formula & symmetry & case & theory & remark & result & measured \\
\hline
monoclinic ordered Sc$_{0.8}$In$_{0.2}$N & C2/m & - & DFT-LDA & - & electron band mass 0.41 m0 & - \\
hexagonal CdCuPF & P$\bar{6}$m2 & - & DFT-LDA & - & DOS within ~0.2 eV of E$_{F}$ 0.244 states/eV per atom; ⟨v$_{F}$⟩ 6.786 10⁵ m/s & - \\
1T-lithium vanadium disulfide & - & - & DFT-LDA & - & calculated band gap 0.00 eV & - \\
tetragonal ScNbSn$_{4}$ & I422 & biaxially strained by -1.5% in the (110) plane & DFT (PBEsol) & - & average volume per atom 22.5 Å^3/atom & - \\
Au$_{3}$Ga$_{3}$S$_{2}$Se$_{4}$ & - & atomically thin sheet & DFT (PBE) & - & DOS within ~0.2 eV of E$_{F}$ 0.424 states/eV per atom & - \\
monoclinic Ta$_{5}$Nb & P2/m & - & PET-MAD-S 1.6 (machine-learned potential) & without LO-TO splitting & top zone-centre optical mode 159 cm^-1 & - \\
orthorhombic WAl$_{3}$N$_{2}$ & Imm2 & - & LAK & - & heat of formation -0.18 eV/atom & - \\
tetragonal BaSnO$_{2}$S & P4/mmm & at 10 GPa & CHGNet 0.3.0 (machine-learned potential) & - & average volume per atom 17.0 Å^3/atom & - \\
In8TeS3Se4 & P3m1 & +2% uniaxial strain along [1-100] & r2SCAN+D3(BJ) & - & average volume per atom 29.4 Å^3/atom & - \\
orthorhombic MgPb$_{2}$S$_{2}$Se & Immm & - & DFT (PBE) & - & orientationally averaged effective hole mass (harmonic average) 0.248 m0; G$_{Hill}$ 21.37 GPa; Young's modulus (Voigt–Reuss–Hill average) 56.69 GPa; Poisson's ratio (Voigt–Reuss–Hill average) 0.327; longitudinal sound speed in the polycrystalline material 3.586 km s⁻¹ & - \\
orthorhombic lead indium tantalate (Pb$_{2}$InTaO$_{6}$) & Pmm2 & - & DFT (PBE) & doubtful & orientationally averaged effective hole mass (harmonic average) 0.678 m0 & - \\
trigonal ordered PbS$_{0.5}$Se$_{0.5}$ & P3m1 & - & PBEsol+SOC & - & electron band mass 0.37 m0 & - \\
rhombohedral Cu$_{3}$TaTe$_{3}$Se & R3m & - & DFT (PBEsol) & - & unit-cell parameter a 8.138 angstrom; lattice constant c 10.19 angstrom; crystallographic density D$_{x}$ 7.100 g cm⁻³; mean NN distance 2.485 angstrom; longest Cu bond length in the first coordination shell 2.925 angstrom & - \\
tetragonal NbWO$_{4}$ & I$\bar{4}$m2 & biaxially strained by +1.6% in the (001) plane & DFT (r2SCAN) & - & strain perpendicular to the (001) plane -0.388 % & - \\
monoclinic ordered K$_{0.5}$Na$_{0.5}$HS & Pm & biaxially strained by -0.5% in the (001) plane & DFT (r2SCAN) & - & static dielectric constant κ 10.8 & - \\
beta-lithium aluminide & Fd$\bar{3}$m & uniaxial [001] strain of +1% & DFT (PBE) & - & crystallographic density D$_{x}$ 1.752 g cm⁻³; mean NN distance 2.754 angstrom; minimum first-shell coordination distance d$_{min}$ of Li 2.754 angstrom; longest Li bond length in the first coordination shell 2.754 angstrom; average Poisson strain -0.382 % & unstrained LiAl (δ, cubic, Fd-3m): density 1.725 g/cm³ \\